{"compound": "F3Ga2O9P3", "space_group": "P6_3/m", "system": "evaluated at temperature T = 300 K", "method": "r²SCAN", "median mean free path of heat carriers [nm]": 14, "median lifetime of heat-carrying phonons [ps]": 5.1}
{"compound": "AgBi3Te5", "space_group": "C2/m", "system": "Bi vacancy, site 4i at 0.03 0 0.29", "method": "HSE06", "remark": "further charges may be stable", "(+1/-3) defect level above the top of the valence band [eV]": 0.10, "(+1/-3) defect level below the bottom of the conduction band [eV]": 0.50}
{"compound": "Al6Ca4O16S", "space_group": "I-4", "method": "r²SCAN", "Kurtz–Perry effective second-harmonic generation coefficient dKP [pm/V]": 0.24, "largest second-harmonic generation d coefficient for all-parallel polarisations [pm/V]": 0.33, "Miller's delta [pm/V]": 0.074}
{"compound": "ThCr2Si2-type Co2Si2Sr", "method": "r²SCAN", "axial thermal expansivity (1/a)(da/dT) at room temperature [×10⁻⁶ K⁻¹]": 10.1, "thermal expansion coefficient along the b axis at room temperature [×10⁻⁶ K⁻¹]": 10.1, "axial thermal expansivity αc at room temperature [×10⁻⁶ K⁻¹]": 9.1}
{"compound": "IrNi2Pd", "space_group": "Pmmm", "method": "r²SCAN", "remark": "With all its spins parallel, the crystal lies 5.5 meV per spin above this order in r2SCAN, which is far less than in the model. So its spins don't follow the model, and none of these values can be relied on", "TN [K]": 269, "magnetic transition temperature from mean-field theory (MFT) [K]": 315}
{"compound": "Co8La3Mg", "space_group": "R3m", "method": "r2SCAN + SOC", "magnetocrystalline anisotropy constant [MJ/m³]": 0.96, "magnetocrystalline anisotropy (MCA) [meV per magnetic atom]": 0.14}
{"compound": "AgCu2MnSe4", "space_group": "I-42m", "method": "r²SCAN", "single-axis rms displacement u_rms (Ag, 0 K) [Å]": 0.055, "single-axis rms displacement u_rms (Cu, 0 K) [Å]": 0.055, "single-axis rms displacement u_rms (Mn, 0 K) [Å]": 0.051, "single-axis rms displacement u_rms (Se, 0 K) [Å]": 0.049}
{"compound": "Al2AuLa6", "space_group": "P-62m", "method": "r²SCAN", "main component Vzz of the EFG tensor at Au [×10²¹ V/m²]": 30.1, "asymmetry parameter of the electric field gradient at Au": 0.03, "absolute value of the nuclear quadrupole coupling constant of gold [MHz]": 399, "highest pure quadrupole resonance frequency of gold [MHz]": 199}
{"compound": "Cr3InSe3", "space_group": "P6_3/m", "method": "r2SCAN + SOC", "orbital moment of Se for c-axis magnetisation [μB]": 0.003, "orbital moment per Se atom for M ∥ [−0.10 1 0] [μB]": -0.001}
{"compound": "Sn(100) on MgO(001) (rock salt structure)", "method": "r2SCAN+rVV10", "interlayer distance at the interface [Å]": 3.10}
{"compound": "Cu3VTeS3", "space_group": "R3m", "method": "HSE06 + SOC", "intrinsic σ/τ at 900 K [×10¹⁸ per Ω m s]": 0.00076}
{"compound": "Sr2ZnRhO6", "space_group": "P21/c", "method": "r²SCAN", "single-axis rms displacement u_rms (Sr, 0 K) [Å]": 0.042, "single-axis rms displacement u_rms (Zn, 0 K) [Å]": 0.041, "single-axis rms displacement u_rms (Rh, 0 K) [Å]": 0.031, "single-axis rms displacement u_rms (O, 0 K) [Å]": 0.061}
{"compound": "Mn9Au31", "space_group": "P4/m", "method": "r2SCAN + SOC", "magnetocrystalline anisotropy constant [MJ/m³]": 0.21, "magnetocrystalline anisotropy (MCA) [meV per magnetic atom]": 0.098}
{"compound": "HfO4Si", "space_group": "I4_1/amd", "system": "migration of the C(O)–v(O) pair, zircon-type, 2- charge state", "method": "r²SCAN", "remark": "only the highest hops were relaxed with spin polarisation", "migration energy along at least the [0 1 0] direction [eV]": 3.79}
{"compound": "AuIrLa2Zn4", "space_group": "Amm2", "method": "r²SCAN", "main component Vzz of the EFG tensor at Ir [×10²¹ V/m²]": 37.9, "asymmetry parameter of the electric field gradient at Ir": 0.28, "absolute value of the nuclear quadrupole coupling constant of iridium [MHz]": 748, "highest pure quadrupole resonance frequency of iridium [MHz]": 379, "main component Vzz of the EFG tensor at Au [×10²¹ V/m²]": 29.0, "asymmetry parameter of the electric field gradient at Au": 0.04}
{"compound": "Br6InRb", "space_group": "P1", "method": "r2SCAN+rVV10 shifted to the HSE06 gap", "Abbe number (νd)": 8.1}
{"compound": "Zn4InGaO7", "space_group": "P63/mmc", "system": "holes", "method": "HSE06 + SOC", "absolute Seebeck coefficient S(T = 300 K) at doping level N = 1e+18 cm⁻³ [uV/K]": 675, "absolute Seebeck coefficient S(T = 300 K) at doping level N = 1e+19 cm⁻³ [uV/K]": 477, "absolute Seebeck coefficient S(T = 300 K) at doping level N = 1e+20 cm⁻³ [uV/K]": 283, "absolute Seebeck coefficient S(T = 300 K) at doping level N = 1e+21 cm⁻³ [uV/K]": 102}
{"compound": "AuLaMgPt", "space_group": "R3m", "method": "r²SCAN", "main component Vzz of the EFG tensor at Pt [×10²¹ V/m²]": 14.7, "asymmetry parameter of the electric field gradient at Pt": 0.00, "main component Vzz of the EFG tensor at Au [×10²¹ V/m²]": 18.3, "asymmetry parameter of the electric field gradient at Au": 0.00}
{"compound": "ordered HgTe0.5S0.5", "space_group": "I-42d", "method": "r2SCAN+rVV10", "main component Vzz of the EFG tensor at Hg [×10²¹ V/m²]": -4.96, "asymmetry parameter of the electric field gradient at Hg": 0.62, "absolute value of the nuclear quadrupole coupling constant of mercury [MHz]": 46.4, "highest pure quadrupole resonance frequency of mercury [MHz]": 24.7}
{"compound": "Fe3Pt2", "space_group": "Fdd2", "method": "r2SCAN + SOC", "magnetocrystalline anisotropy constant [MJ/m³]": 0.25, "magnetocrystalline anisotropy (MCA) [meV per magnetic atom]": 0.035}
{"compound": "WFe3", "space_group": "Immm", "method": "r2SCAN + SOC", "magnetocrystalline anisotropy constant [MJ/m³]": 1.25, "magnetocrystalline anisotropy (MCA) [meV per magnetic atom]": 0.13, "μ₀H_K [T]": 2.2, "magnetic hardness parameter": 0.87, "theoretical maximum energy product [kJ/m³]": 410}
{"compound": "10H-CSi", "space_group": "P3m1", "system": "hole carriers", "method": "HSE06 + SOC", "maximum power factor per unit relaxation time (PF/τ) at room temperature [×10¹⁰ W/(m K² s)]": 11, "maximum power factor per unit relaxation time (PF/τ) at 600 K [×10¹⁰ W/(m K² s)]": 29}
{"compound": "Al8FeY2", "space_group": "P4/mmm", "method": "r2SCAN + SOC", "orbital moment of Fe for c-axis magnetisation [μB]": 0.038, "m_orb(Fe) for M ∥ a [μB]": 0.054}
{"compound": "Sc6Ir2O", "space_group": "P21/c", "system": "193Ir Mössbauer spectrum", "method": "r²SCAN", "quadrupole splitting (QS) at the Ir site [mm/s]": -3.15, "main component Vzz of the EFG tensor at Ir [×10²¹ V/m²]": -19.0, "asymmetry parameter of the electric field gradient at Ir": 0.68}